Q: What does PBEsol give for K2BaSnI6 [R3]?
A: The bulk modulus B0 is 14 GPa.

Q: What does PBEsol give for Ca3Sr3As4P2 [P-62m]?
A: The bulk modulus B0 is 48 GPa.

Task: estimate the PET-OMat-S (machine-learned potential) result for BGa2As2Sb [P3m1].
Answer: bulk modulus B0 68 GPa

Q: What does PET-OMAD-S (machine-learned potential) give for GaAlS3 [R32]?
A: The bulk modulus B0 is 95 GPa.

Q: What does HSEsol give for TiNi2 [Fd-3m]?
A: The bulk modulus B0 is 219 GPa.

Q: What does PET-OMAD-S (machine-learned potential) give for SrRhAl4Si2 [P4/mmm]?
A: The bulk modulus B0 is 83 GPa.

Q: What does PBEsol give for Ti5Ta [P-1]?
A: The bulk modulus B0 is 125 GPa.

Q: What does SevenNet-l3i5 (machine-learned potential) give for CuIn3P2S2 [P-4m2]?
A: The bulk modulus B0 is 64 GPa.

Q: What does PBEsol give for Li2CuBiS4 [I-42m]?
A: The bulk modulus B0 is 42 GPa.

Task: estimate the r2SCAN result for MgAgZn2 [I-4m2].
Answer: bulk modulus B0 78 GPa

Q: What does LDA give for AgBiSTe [R3m]?
A: The bulk modulus B0 is 72 GPa.

Q: What does HSE06 give for ordered In0.5Al1.5PBi [Amm2]?
A: The bulk modulus B0 is 60 GPa.

Task: estimate the PBEsol result for Ti5C2N3 [P-6m2].
Answer: bulk modulus B0 255 GPa

Q: What does PET-MAD-S 1.6 (machine-learned potential) give for Ti3TaGa2C2 [P3m1]?
A: The bulk modulus B0 is 142 GPa.

Q: What does PET-MAD-S 1.6+D3(BJ) (machine-learned potential) give for Cu4Zn2Sn2Se7S [P1]?
A: The bulk modulus B0 is 64 GPa.

Task: estimate the SG4 result for ordered Hg0.25Cd0.75S0.5Te0.5 [P3m1].
Answer: bulk modulus B0 48 GPa

Task: estimate the PET-OMat-S (machine-learned potential) result for Zr2WN3 [P-3m1].
Answer: bulk modulus B0 274 GPa

Q: What does AM05 give for CuAlSnTe4 [I-4]?
A: The bulk modulus B0 is 34 GPa.

Q: What does HSE12s give for WRuCo2 [P4/mmm]?
A: The bulk modulus B0 is 325 GPa.

Q: What does PET-OMat-S+D3(BJ) (machine-learned potential) give for Al2GaP3Ge3S3 [P31m]?
A: The bulk modulus B0 is 37 GPa.

Q: What does PET-OMat-S (machine-learned potential) give for WHfZrO6 [P312]?
A: The bulk modulus B0 is 192 GPa.

Task: estimate the MACE-MPA-0 (machine-learned potential) result for ordered InP0.8Sb0.2 [Cm].
Answer: bulk modulus B0 60 GPa

Q: What does PBEsol give for Ra4As3PH4 [R3m]?
A: The bulk modulus B0 is 30 GPa.

Q: What does HSE06 give for BaScIn2 [P4/mmm]?
A: The bulk modulus B0 is 41 GPa.